Computed values

Q: What does r²SCAN+rVV10 give for initially bare Ru(10-10), after adsorbing 17.4 O per nm² (0.92 nm² cell) (remark: a rebuilt layer, which a real surface needn't reach; from a provisional projection; r2SCAN+rVV10's magnetism here may be an artefact)?
A: The mean O-Ru ICOHP for added O bonded to 3 Ru is -3.36 eV and the ICOBI bond index of the O–Ru bonds, averaged over added O with Ru coordination number 3 is 0.47.